Calculated properties

[r2SCAN+rVV10 with HSE06 band edges] single-layer HfS2/Mo (100) (remark: the sheet didn't stay whole; this method failed a lab check: a barrier's change between two contacts, against spectra): n-type barrier height = 0.429 eV, p-type barrier height = 1.62 eV
[r2SCAN+rVV10 with HSE06 band edges] Au (110) contact on BaCu2Se2 (101) (remark: this method failed a lab check: a barrier's change between two metals on one substrate): n-type barrier height = 1.18 eV, p-type barrier height = 0.514 eV
[r2SCAN+rVV10 with HSE06 band edges] Pd(111) on Al2O3(11−20) (corundum structure): n-type barrier height = 3.75 eV
[r2SCAN+rVV10 with HSE06 band edges] AlF3 (11−20)/W (110) interface: n-type barrier height = 3.05 eV